First-principles data

Task: estimate the r²SCAN+rVV10 result for the NbOI2-type phase of monolayer NbOI2 (at +4% strain along the metal-oxygen chain axis with the other axis held, uniform polarization reversal at fixed lattice, s is the path length over all atoms) (remark: not checked against measurements).
Answer: relative energy at s = 0.08 Å 10.2 meV per 8-atom cell, relative energy at s = 0.17 Å 103.7 meV per 8-atom cell, relative energy at s = 0.26 Å 176.8 meV per 8-atom cell, relative energy at s = 0.4 Å 51.1 meV per 8-atom cell and relative energy at s = 0.51 Å 19.1 meV per 8-atom cell